Calculated properties

Q: What does rev-vdW-DF2//r²SCAN+rVV10 give for a neutral Ge atom on Si's site in chlorine-covered silicon (110) surface (1.25 nm² surface cell) (remark: r2SCAN+rVV10 missed its lab check; includes the strain of a crowded layer)?
A: The E_seg(6→surface), negative = favourable is 0.30 eV, the E_seg(6→2), negative = favourable is -0.03 eV, the energy change on moving the atom from the sixth layer to the third layer is 0.01 eV and the energy change on moving the atom from the sixth to the fourth layer is 0.00 eV.

Q: What does r²SCAN+rVV10 give for a neutral Zn atom on In's site in clean mixed-dimer InP(001)-(2×4) surface (2.77 nm² surface cell) (remark: this method missed its lab check)?
A: The E_seg(6→surface), negative = favourable is 0.06 eV, the segregation energy from the sixth atomic layer to the second atomic layer (a fourfold site next to two cations) (negative if favourable) is -0.05 eV, the segregation energy from the sixth atomic layer to the second atomic layer (a threefold site next to one cation) (negative if favourable) is -0.28 eV and the energy change on moving the atom from the sixth to the fourth layer is -0.12 eV.

Task: estimate the r²SCAN+rVV10 result for a neutral Sn atom on Ge's site in H-covered Ge(110) (1.36 nm² cell) (remark: this method missed its lab check).
Answer: E_seg(6→surface), negative = favourable 0.04 eV, E_seg(6→2), negative = favourable -0.05 eV, energy change on moving the atom from the sixth layer to the third layer -0.01 eV and energy change on moving the atom from the sixth to the fourth layer -0.01 eV

Q: What does ωB97M-V//r²SCAN+rVV10 give for a neutral Ga atom on Al's site in clean (10-10) face of AlN (1.23 nm² surface cell) (remark: r2SCAN+rVV10 missed its lab check)?
A: The E_seg(6→surface), negative = favourable is -0.31 eV, the E_seg(6→2), negative = favourable is 0.09 eV, the energy change on moving the atom from the sixth layer to the third layer is -0.03 eV and the energy change on moving the atom from the sixth to the fourth layer is -0.01 eV.

Q: What does rev-vdW-DF2//r²SCAN+rVV10 give for a neutral C atom on N's site in clean GaN(10-10) (ε_∥ = −3.0%) (1.24 nm² surface cell) (remark: r2SCAN+rVV10 missed its lab check)?
A: The E_seg(6→surface), negative = favourable is -0.34 eV, the E_seg(6→2), negative = favourable is -0.46 eV, the energy change on moving the atom from the sixth layer to the third layer is -0.02 eV and the energy change on moving the atom from the sixth to the fourth layer is -0.09 eV.

Q: What does r²SCAN+rVV10 give for a neutral C atom on Si's site in hydrogen-covered silicon (110) surface (1.25 nm² surface cell) (remark: this method missed its lab check)?
A: The E_seg(6→surface), negative = favourable is -1.28 eV, the E_seg(6→2), negative = favourable is -0.47 eV, the energy change on moving the atom from the sixth layer to the third layer is -0.11 eV and the energy change on moving the atom from the sixth to the fourth layer is -0.04 eV.

Task: estimate the r²SCAN+rVV10 result for a neutral P atom on As's site in clean GaAs(110) (1.35 nm² cell) (remark: this method missed its lab check).
Answer: E_seg(6→surface), negative = favourable 0.20 eV, E_seg(6→2), negative = favourable 0.00 eV, energy change on moving the atom from the sixth layer to the third layer 0.03 eV and energy change on moving the atom from the sixth to the fourth layer 0.00 eV

Q: What does RPBE//r²SCAN+rVV10 give for a neutral Sb atom on Si's site in Cl-covered Si(110) (1.25 nm² cell) (remark: r2SCAN+rVV10 missed its lab check; includes the strain of a crowded layer)?
A: The E_seg(6→surface), negative = favourable is -0.16 eV, the E_seg(6→2), negative = favourable is 0.12 eV, the energy change on moving the atom from the sixth layer to the third layer is 0.04 eV, the energy change on moving the atom from the sixth to the fourth layer is 0.00 eV and the segregation energy from the sixth atomic layer to the top atomic layer, with that site's Cl gone to the gas as ½ Cl2 (negative if favourable) is -0.39 eV.

Q: What does RPBE//r²SCAN+rVV10 give for a neutral As atom on Si's site in hydrogen-covered silicon (110) surface (1.25 nm² surface cell) (remark: r2SCAN+rVV10 missed its lab check)?
A: The E_seg(6→surface), negative = favourable is 0.42 eV, the E_seg(6→2), negative = favourable is 0.11 eV, the energy change on moving the atom from the sixth layer to the third layer is 0.04 eV, the energy change on moving the atom from the sixth to the fourth layer is 0.00 eV and the segregation energy from the sixth atomic layer to the top atomic layer, with that site's H gone to the gas as ½ H2 (negative if favourable) is -1.08 eV.

Q: What does RPBE//r²SCAN+rVV10 give for a neutral N atom on Si's site in hydrogen-covered silicon (110) surface (1.25 nm² surface cell) (remark: r2SCAN+rVV10 missed its lab check; includes a rearrangement of the surface)?
A: The E_seg(6→surface), negative = favourable is -1.09 eV, the E_seg(6→2), negative = favourable is -0.32 eV, the energy change on moving the atom from the sixth layer to the third layer is 0.02 eV and the energy change on moving the atom from the sixth to the fourth layer is -0.01 eV.

Q: What does RPBE//r²SCAN+rVV10 give for a neutral S atom on Si's site in H-covered Si(110) (1.25 nm² cell) (remark: r2SCAN+rVV10 missed its lab check; includes a rearrangement of the surface)?
A: The E_seg(6→surface), negative = favourable is -0.50 eV.